Simulation summary

formula & space group & system & functional & remark & result \\
\hline
WMoSTe$_3$ & C2/m & two-dimensional (2D) nanosheet, 1-layer & LDA & - & energy of formation -0.34 eV per atom \\
HfSeS & P3m1 & Al on the Hf site (AlHf) (site 1 of 2), 1 in every 8 substituted & SevenNet-0+D3(BJ) (machine-learned potential) & - & substitution energy 2.06 eV \\
ZnCl$_2$ & Pna2$_1$ & (010) facet, film thickness 11.7 Å & HSE06@PBE & - & calculated smallest direct gap 5.165 eV \\
anatase-type SnO$_2$ & - & (001) facet, film thickness 5.2 Å & GGA-PBE & - & surface energy 1.37 J/m² \\
CaH2O2 & P-3m1 & N substituting for O, 1 in 12 & PBE+D3(BJ) & - & net spin moment of the cell 1 μB; largest spin moment on one atom 0.563 μB \\
MnCoP & Pnma & (010) facet, film thickness 5.1 Å & GGA-PBEsol & - & mean distance to the nearest neighbour 2.211 Å; distance between the film's outermost nuclei 3.525 Å; shortest distance between two atoms 2.121 Å \\
TiPb$_2$S$_6$ & P-3m1 & In on the Pb site (InPb), 1 in every 8 substituted & PBE+D3(BJ) & - & substitution energy -0.76 eV \\
Si3H & - & neutral Si vacancy (site 3 of 3) in a sheet, 32-atom cell & RPBE & doubtful & net spin moment of the cell 0.200 μB; largest spin moment on one atom 0.013 μB \\